clean Mo(110), surface Mo atom (bonded to 10 Mo, and to N of the adsorbate; 0.1 Å above the adsorbate-free surface's top heavy atom) beside reacted N2O (split into N2 (on Mo) and O (on Mo)), adsorbed at a surface density of 0.89 × 10¹⁴ per cm² by r2SCAN ΔSCF on r2SCAN+rVV10 geometries (remark: other products may be lower) → core-level Mo 3d5/2 binding energy (from the Fermi level, calibrated to one measured line) 227.92 eV, core-level Mo 3d5/2 binding-energy shift (relative to the substrate's own line) 0.02 eV, initial-state part of the Mo 3d5/2 shift (relative to the substrate's own line) 0.14 eV, final-state (screening) part of the Mo 3d5/2 shift (relative to the substrate's own line) -0.12 eV